Calculated properties

formula & case & theory & remark & average clamped static dielectric constant & out-of-plane static relative permittivity of the film, strain-clamped & ε$_{∞}$ (mean) & static dielectric constant along the long a axis at fixed strain & static dielectric tensor component ε$_{22}$ at constant strain & static k value along the polar c axis at fixed strain \\
\hline
polar orthorhombic (Pca21) Hf$_{0.5}$Zr$_{0.5}$O$_{2}$ with Er on 6.25% of the cation sites and compensating vacancies on 1.56% of the O sites & (111) film, -2% biaxial strain, one Hf$_{15}$Zr$_{15}$Er$_{2}$O$_{63}$ SQS & r2SCAN+rVV10 & not checked against measurements & 21.9 & 22.6 & 4.83 & 18.9 & 22.7 & 24.2 \\